Crystal  Case  Functional  Remark  Result
free-standing (1̄11) slab of monoclinic (P21/c) ZrO₂ with 6 cation layers  bare, defects per 44 Å²: 2 Dy on Zr and 1 V_O, dopant position: cation layer 1 (surface)  r2SCAN+rVV10  not checked against measurements  mean bond-vector displacement upon doping in cation plane 1 from the face nearest the dopants 0.44 angstrom; mean bond-vector displacement upon doping in cation plane 2 from the face nearest the dopants 0.08 angstrom; mean bond-vector displacement upon doping in cation plane 3 from the face nearest the dopants 0.02 angstrom; mean bond-vector displacement upon doping in cation plane 4 from the face nearest the dopants 0.01 angstrom; mean bond-vector displacement upon doping in cation plane 5 from the face nearest the dopants 0.00 angstrom; mean bond-vector displacement upon doping in cation plane 6 from the face nearest the dopants 0.00 angstrom
free-standing (100) slab of polar orthorhombic (Pca21) ZrO₂ with 6 cation layers  polar axis c, 1×2 cell, bare, doped with 2 N for O and 1 O vacancy per 51 Å² cell, dopants in the outermost cation layer  r2SCAN+rVV10  not checked against measurements; the doped film is only metastable  mean bond-vector displacement upon doping in cation plane 1 from the face nearest the dopants 0.51 angstrom; mean bond-vector displacement upon doping in cation plane 2 from the face nearest the dopants 0.17 angstrom; mean bond-vector displacement upon doping in cation plane 3 from the face nearest the dopants 0.04 angstrom; mean bond-vector displacement upon doping in cation plane 4 from the face nearest the dopants 0.01 angstrom; mean bond-vector displacement upon doping in cation plane 5 from the face nearest the dopants 0.00 angstrom; mean bond-vector displacement upon doping in cation plane 6 from the face nearest the dopants 0.00 angstrom
free-standing (001) slab of polar orthorhombic (Pca21) Hf₀.₅Zr₀.₅O₂ with 6 cation layers  polar axis c, Hf and Zr in alternate planes, 1×2 cell, with 2 × (OH⁻ added on the positive face and H⁺ added on the negative face), doped with 1 Ge for Hf per 53 Å² cell, dopants in the outermost cation layer at the polarization's positive face  r2SCAN+rVV10  not checked against measurements  dopant-induced mean bond-vector change of cation layer 1 (layers counted from the polarization's positive face) 0.15 angstrom; dopant-induced mean bond-vector change of cation layer 2 (layers counted from the polarization's positive face) 0.07 angstrom; dopant-induced mean bond-vector change of cation layer 3 (layers counted from the polarization's positive face) 0.02 angstrom; dopant-induced mean bond-vector change of cation layer 4 (layers counted from the polarization's positive face) 0.01 angstrom; dopant-induced mean bond-vector change of cation layer 5 (layers counted from the polarization's positive face) 0.00 angstrom; dopant-induced mean bond-vector change of cation layer 6 (layers counted from the polarization's positive face) 0.00 angstrom
a free-standing (-111) film of 6 cation layers cut from monoclinic (P21/c) Hf0.5Zr0.5O2  Hf and Zr in alternate planes, bare, doped with 1 Ta for Hf and 1 N for O per 44 Å² cell, dopants in the second cation layer  r2SCAN+rVV10  not checked against measurements  mean bond-vector displacement upon doping in cation plane 1 from the face nearest the dopants 0.08 angstrom; mean bond-vector displacement upon doping in cation plane 2 from the face nearest the dopants 0.10 angstrom; mean bond-vector displacement upon doping in cation plane 3 from the face nearest the dopants 0.04 angstrom; mean bond-vector displacement upon doping in cation plane 4 from the face nearest the dopants 0.02 angstrom; mean bond-vector displacement upon doping in cation plane 5 from the face nearest the dopants 0.01 angstrom; mean bond-vector displacement upon doping in cation plane 6 from the face nearest the dopants 0.00 angstrom
free-standing (1̄11) slab of monoclinic (P21/c) ZrO₂ with 6 cation layers  adsorbate-free, 1 Zn substituted for Zr and 1 O removed per 44 Å² cell, Zn at the film center  r2SCAN+rVV10  not checked against measurements  average change in bond vectors upon doping, cation layer 1 counted inward from the surface, mean over both sides 0.06 angstrom; average change in bond vectors upon doping, cation layer 2 counted inward from the surface, mean over both sides 0.15 angstrom; average change in bond vectors upon doping, cation layer 3 counted inward from the surface, mean over both sides 0.21 angstrom
a free-standing (101) film of 6 cation layers cut from tetragonal (P42/nmc) HfO2  indexed on a 3.6 × 3.6 × 5.2 Å cell, with 2 H2O taken up on each face, doped with 2 Gd for Hf and 1 O vacancy per 45 Å² cell, dopants in the middle layers  r2SCAN+rVV10  not checked against measurements; the doped film is only metastable; sensitive to the arrangement of H  average change in bond vectors upon doping, cation layer 1 counted from the side whose vacuum level is higher before doping 0.05 angstrom; average change in bond vectors upon doping, cation layer 2 counted from the side whose vacuum level is higher before doping 0.11 angstrom; average change in bond vectors upon doping, cation layer 3 counted from the side whose vacuum level is higher before doping 0.24 angstrom; average change in bond vectors upon doping, cation layer 4 counted from the side whose vacuum level is higher before doping 0.50 angstrom; average change in bond vectors upon doping, cation layer 5 counted from the side whose vacuum level is higher before doping 0.42 angstrom; average change in bond vectors upon doping, cation layer 6 counted from the side whose vacuum level is higher before doping 0.17 angstrom
a free-standing (110) film of 6 cation layers cut from rutile (P42/mnm) SnO2  2×1 cell, bare, doped with 1 Ge for Sn per 43 Å² cell, dopants in the second cation layer  r2SCAN+rVV10  not checked against measurements  mean bond-vector displacement upon doping in cation plane 1 from the face nearest the dopants 0.04 angstrom; mean bond-vector displacement upon doping in cation plane 2 from the face nearest the dopants 0.07 angstrom; mean bond-vector displacement upon doping in cation plane 3 from the face nearest the dopants 0.05 angstrom; mean bond-vector displacement upon doping in cation plane 4 from the face nearest the dopants 0.01 angstrom; mean bond-vector displacement upon doping in cation plane 5 from the face nearest the dopants 0.01 angstrom; mean bond-vector displacement upon doping in cation plane 6 from the face nearest the dopants 0.00 angstrom
wurtzite GaN (0001) slab model (space group P63mc, 7 cation layers, no substrate)  2×2 cell, 3 pairs of OH⁻ (+ face) and H⁺ (− face), 1 Ga → Sc per 35 Å² cell, dopants in the outermost cation plane at the − face  r2SCAN+rVV10  not checked against measurements  dopant-induced mean bond-vector change of cation layer 1 (layers counted from the polarization's positive face) 0.00 angstrom; dopant-induced mean bond-vector change of cation layer 2 (layers counted from the polarization's positive face) 0.00 angstrom; dopant-induced mean bond-vector change of cation layer 3 (layers counted from the polarization's positive face) 0.00 angstrom; dopant-induced mean bond-vector change of cation layer 4 (layers counted from the polarization's positive face) 0.00 angstrom; dopant-induced mean bond-vector change of cation layer 5 (layers counted from the polarization's positive face) 0.01 angstrom; dopant-induced mean bond-vector change of cation layer 6 (layers counted from the polarization's positive face) 0.01 angstrom
freestanding anatase (I41/amd) TiO₂ (101) slab with 6 cation layers  2×1 lateral cell (39 Å²), no adsorbates, 1 substitutional Al at Ti sites and 1 H_i, dopants in the film centre  r2SCAN+rVV10  not checked against measurements  average change in bond vectors upon doping, cation layer 1 counted inward from the surface, mean over both sides 0.01 angstrom; average change in bond vectors upon doping, cation layer 2 counted inward from the surface, mean over both sides 0.03 angstrom; average change in bond vectors upon doping, cation layer 3 counted inward from the surface, mean over both sides 0.10 angstrom
free-standing rs-MgO(100) (bulk space group Fm-3m, thickness of 7 cation layers)  3×3 lateral cell (79 Å²), no adsorbates, 1 substitutional Be at Mg sites, dopants in cation layer 1 from the surface  r2SCAN+rVV10  not checked against measurements  mean bond-vector displacement upon doping in cation plane 1 from the face nearest the dopants 0.16 angstrom; mean bond-vector displacement upon doping in cation plane 2 from the face nearest the dopants 0.05 angstrom; mean bond-vector displacement upon doping in cation plane 3 from the face nearest the dopants 0.02 angstrom; mean bond-vector displacement upon doping in cation plane 4 from the face nearest the dopants 0.00 angstrom; mean bond-vector displacement upon doping in cation plane 5 from the face nearest the dopants 0.00 angstrom; mean bond-vector displacement upon doping in cation plane 6 from the face nearest the dopants 0.00 angstrom
a free-standing (111) film of 6 cation layers cut from polar orthorhombic (Pca21) Hf0.5Zr0.5O2  polar axis c, Hf and Zr in alternate planes, with 1 × (OH⁻ added on the positive face and H⁺ added on the negative face), doped with 1 Ti for Hf per 45 Å² cell, dopants in the outermost cation layer at the polarization's negative face  r2SCAN+rVV10  not checked against measurements  dopant-induced mean bond-vector change of cation layer 1 (layers counted from the polarization's positive face) 0.00 angstrom; dopant-induced mean bond-vector change of cation layer 2 (layers counted from the polarization's positive face) 0.00 angstrom; dopant-induced mean bond-vector change of cation layer 3 (layers counted from the polarization's positive face) 0.00 angstrom; dopant-induced mean bond-vector change of cation layer 4 (layers counted from the polarization's positive face) 0.00 angstrom; dopant-induced mean bond-vector change of cation layer 5 (layers counted from the polarization's positive face) 0.02 angstrom; dopant-induced mean bond-vector change of cation layer 6 (layers counted from the polarization's positive face) 0.10 angstrom
a free-standing (001) film of 6 cation layers cut from polar orthorhombic (Pca21) HfO2  polar axis c, 1×2 cell, with 2 × (OH⁻ added on the positive face and H⁺ added on the negative face), doped with 2 Nd for Hf and 1 O vacancy per 52 Å² cell, dopants in the outermost cation layer at the polarization's negative face  r2SCAN+rVV10  not checked against measurements  dopant-induced mean bond-vector change of cation layer 1 (layers counted from the polarization's positive face) 0.01 angstrom; dopant-induced mean bond-vector change of cation layer 2 (layers counted from the polarization's positive face) 0.02 angstrom; dopant-induced mean bond-vector change of cation layer 3 (layers counted from the polarization's positive face) 0.04 angstrom; dopant-induced mean bond-vector change of cation layer 4 (layers counted from the polarization's positive face) 0.17 angstrom; dopant-induced mean bond-vector change of cation layer 5 (layers counted from the polarization's positive face) 0.45 angstrom; dopant-induced mean bond-vector change of cation layer 6 (layers counted from the polarization's positive face) 0.97 angstrom
unsupported (101) nanosheet comprising 6 cationic layers of t-ZrO₂ (P42/nmc)  indexed on a 3.6 × 3.6 × 5.2 Å cell, with 2 H2O taken up on each face, doped with 1 Ti for Zr per 45 Å² cell, dopants in the outermost cation layer  r2SCAN+rVV10  not checked against measurements  mean bond-vector displacement upon doping in cation plane 1 from the face nearest the dopants 0.32 angstrom; mean bond-vector displacement upon doping in cation plane 2 from the face nearest the dopants 0.08 angstrom; mean bond-vector displacement upon doping in cation plane 3 from the face nearest the dopants 0.02 angstrom; mean bond-vector displacement upon doping in cation plane 4 from the face nearest the dopants 0.01 angstrom; mean bond-vector displacement upon doping in cation plane 5 from the face nearest the dopants 0.00 angstrom; mean bond-vector displacement upon doping in cation plane 6 from the face nearest the dopants 0.00 angstrom
free-standing α-Al₂O₃ in the corundum structure (R3̄c, (011̄2) slab, thickness = 8 cation layers)  4.8 × 4.8 × 13.0 Å indexing cell, p(2×2), bare, 1 Y_Al per 97 Å² cell, dopants away from both surfaces in the middle layers  r2SCAN+rVV10  not checked against measurements  average change in bond vectors upon doping, cation layer 1 counted inward from the surface, mean over both sides 0.01 angstrom; average change in bond vectors upon doping, cation layer 2 counted inward from the surface, mean over both sides 0.01 angstrom; average change in bond vectors upon doping, cation layer 3 counted inward from the surface, mean over both sides 0.05 angstrom; average change in bond vectors upon doping, cation layer 4 counted inward from the surface, mean over both sides 0.08 angstrom
unsupported (101) nanosheet comprising 6 cationic layers of t-HfO₂ (P42/nmc)  Miller indices referred to a 3.6 × 3.6 × 5.2 Å cell, clean surfaces, 2 Y substituting for Hf and 1 O vacancy per 45 Å² cell, dopants in the central layers  r2SCAN+rVV10  not checked against measurements; the doped film is only metastable  average change in bond vectors upon doping, cation layer 1 counted inward from the surface, mean over both sides 0.19 angstrom; average change in bond vectors upon doping, cation layer 2 counted inward from the surface, mean over both sides 0.28 angstrom; average change in bond vectors upon doping, cation layer 3 counted inward from the surface, mean over both sides 0.23 angstrom
a free-standing (001) film of 6 cation layers cut from polar orthorhombic (Pca21) HfO2  polar axis c, 1×2 cell, with 2 × (OH⁻ added on the positive face and H⁺ added on the negative face), doped with 1 Ce for Hf per 52 Å² cell, dopants in the outermost cation layer at the polarization's positive face  r2SCAN+rVV10  not checked against measurements  dopant-induced mean bond-vector change of cation layer 1 (layers counted from the polarization's positive face) 0.17 angstrom; dopant-induced mean bond-vector change of cation layer 2 (layers counted from the polarization's positive face) 0.09 angstrom; dopant-induced mean bond-vector change of cation layer 3 (layers counted from the polarization's positive face) 0.03 angstrom; dopant-induced mean bond-vector change of cation layer 4 (layers counted from the polarization's positive face) 0.01 angstrom; dopant-induced mean bond-vector change of cation layer 5 (layers counted from the polarization's positive face) 0.00 angstrom; dopant-induced mean bond-vector change of cation layer 6 (layers counted from the polarization's positive face) 0.00 angstrom
free-standing (1̄11) slab of monoclinic (P21/c) Hf₀.₅Zr₀.₅O₂ with 6 cation layers  Hf/Zr planar ordering, bare, 2 Gd_Hf and 1 V_O per 44 Å² cell, dopants in the central layers  r2SCAN+rVV10  not checked against measurements  average change in bond vectors upon doping, cation layer 1 counted inward from the surface, mean over both sides 0.09 angstrom; average change in bond vectors upon doping, cation layer 2 counted inward from the surface, mean over both sides 0.14 angstrom; average change in bond vectors upon doping, cation layer 3 counted inward from the surface, mean over both sides 0.28 angstrom
wurtzite GaN (101̄0) slab model (space group P63mc, 6 cation layers, no substrate)  2×1 cell, bare, 1 Al_Ga per 33 Å² cell, dopants in the middle layers  r2SCAN+rVV10  not checked against measurements  average change in bond vectors upon doping, cation layer 1 counted inward from the surface, mean over both sides 0.00 angstrom; average change in bond vectors upon doping, cation layer 2 counted inward from the surface, mean over both sides 0.01 angstrom; average change in bond vectors upon doping, cation layer 3 counted inward from the surface, mean over both sides 0.03 angstrom
a free-standing (001) film of 6 cation layers cut from monoclinic (P21/c) Hf0.5Zr0.5O2  Hf and Zr in alternate planes, 2×1 cell, bare, doped with 1 Si for Hf per 53 Å² cell, dopants in the outermost cation layer at the face with the lower vacuum level before doping  r2SCAN+rVV10  not checked against measurements; includes a lasting rearrangement of the host  average change in bond vectors upon doping, cation layer 1 counted from the side whose vacuum level is higher before doping 0.02 angstrom; average change in bond vectors upon doping, cation layer 2 counted from the side whose vacuum level is higher before doping 0.02 angstrom; average change in bond vectors upon doping, cation layer 3 counted from the side whose vacuum level is higher before doping 0.03 angstrom; average change in bond vectors upon doping, cation layer 4 counted from the side whose vacuum level is higher before doping 0.08 angstrom; average change in bond vectors upon doping, cation layer 5 counted from the side whose vacuum level is higher before doping 0.26 angstrom; average change in bond vectors upon doping, cation layer 6 counted from the side whose vacuum level is higher before doping 0.56 angstrom
free-standing (100) slab of polar orthorhombic (Pca21) Hf₀.₅Zr₀.₅O₂ with 6 cation layers  P along c, Hf and Zr in alternate planes, 1×2 periodicity, bare slab, doping 2 In_Hf and 1 V_O per 51 Å², dopant sites in the first cation layer at the face with the lower vacuum level before doping  r2SCAN+rVV10  not checked against measurements; the doped film is only metastable  average change in bond vectors upon doping, cation layer 1 counted from the side whose vacuum level is higher before doping 0.00 angstrom; average change in bond vectors upon doping, cation layer 2 counted from the side whose vacuum level is higher before doping 0.01 angstrom; average change in bond vectors upon doping, cation layer 3 counted from the side whose vacuum level is higher before doping 0.01 angstrom; average change in bond vectors upon doping, cation layer 4 counted from the side whose vacuum level is higher before doping 0.03 angstrom; average change in bond vectors upon doping, cation layer 5 counted from the side whose vacuum level is higher before doping 0.14 angstrom; average change in bond vectors upon doping, cation layer 6 counted from the side whose vacuum level is higher before doping 0.50 angstrom
free-standing (100) slab of polar orthorhombic (Pca21) HfO₂ with 6 cation layers  c-polar, 1×2 surface cell (51 Å²), clean faces, 1 Be_Hf + 1 V_O, in the middle of the film  r2SCAN+rVV10  not checked against measurements; the doped film is only metastable  average change in bond vectors upon doping, cation layer 1 counted inward from the surface, mean over both sides 0.21 angstrom; average change in bond vectors upon doping, cation layer 2 counted inward from the surface, mean over both sides 0.28 angstrom; average change in bond vectors upon doping, cation layer 3 counted inward from the surface, mean over both sides 0.53 angstrom
free-standing (1̄11) slab of monoclinic (P21/c) Hf₀.₅Zr₀.₅O₂ with 6 cation layers  Hf/Zr planar ordering, bare, 2 Nd_Hf and 1 V_O per 44 Å² cell, dopants in the central layers  r2SCAN+rVV10  not checked against measurements  average change in bond vectors upon doping, cation layer 1 counted inward from the surface, mean over both sides 0.09 angstrom; average change in bond vectors upon doping, cation layer 2 counted inward from the surface, mean over both sides 0.12 angstrom; average change in bond vectors upon doping, cation layer 3 counted inward from the surface, mean over both sides 0.45 angstrom
free-standing (001) slab of antipolar orthorhombic (Pbca) HfO₂ with 6 cation layers  indexed on a 10.0 × 5.2 × 5.0 Å cell, bare, doped with 2 N for O and 1 O vacancy per 52 Å² cell, dopants in the middle layers  r2SCAN+rVV10  not checked against measurements  average change in bond vectors upon doping, cation layer 1 counted inward from the surface, mean over both sides 0.23 angstrom; average change in bond vectors upon doping, cation layer 2 counted inward from the surface, mean over both sides 0.19 angstrom; average change in bond vectors upon doping, cation layer 3 counted inward from the surface, mean over both sides 0.23 angstrom